1. Heusler ScCo2Ga: r²SCAN current spin polarization (I_maj − I_min)/(I_maj + I_min) 0.00 %, lowest intraband plasma frequency over all polarization directions 3.51 eV, intraband plasma frequency maximised over crystal directions 3.51 eV, resistivity scaling figure of merit ρ0 × λ 17.3 10⁻¹⁶ Ω m², ρλ along the best axis 17.3 10⁻¹⁶ Ω m², resistivity–mean free path product along the least favorable axis 17.3 10⁻¹⁶ Ω m²
2. Rh7Zn (space group Fm-3m): r²SCAN current spin polarization (I_maj − I_min)/(I_maj + I_min) 0.00 %, lowest intraband plasma frequency over all polarization directions 7.35 eV, intraband plasma frequency maximised over crystal directions 7.35 eV, resistivity scaling figure of merit ρ0 × λ 5.4 10⁻¹⁶ Ω m², ρλ along the best axis 5.4 10⁻¹⁶ Ω m², resistivity–mean free path product along the least favorable axis 5.4 10⁻¹⁶ Ω m²
3. MnRh6In5 (space group #65): r²SCAN current spin polarization (I_maj − I_min)/(I_maj + I_min) 0.00 %, lowest intraband plasma frequency over all polarization directions 2.28 eV, intraband plasma frequency maximised over crystal directions 4.15 eV, resistivity scaling figure of merit ρ0 × λ 30.8 10⁻¹⁶ Ω m², ρλ along the best axis 19.6 10⁻¹⁶ Ω m², resistivity–mean free path product along the least favorable axis 48.3 10⁻¹⁶ Ω m²
4. MnCo5Al6 (space group #123): r²SCAN current spin polarization (I_maj − I_min)/(I_maj + I_min) -1 %, lowest intraband plasma frequency over all polarization directions 2.51 eV, intraband plasma frequency maximised over crystal directions 4.28 eV, resistivity scaling figure of merit ρ0 × λ 17.0 10⁻¹⁶ Ω m², ρλ along the best axis 12.8 10⁻¹⁶ Ω m², resistivity–mean free path product along the least favorable axis 48.9 10⁻¹⁶ Ω m²